Crystal, Symmetry, Functional, ΔE_f [eV atom⁻¹]
GeBi2Se2Te2, "R-3m, No. 166", DFT-PBEsol, -0.08